Ti3GeO8 (space group Imm2)
functional: DFT-LDA
remark: doubtful: the cell and its end members may not have kept one structure
alloy formation enthalpy from the I4/mmm parent compounds TiO2 and GeO2: -21.70 meV per atom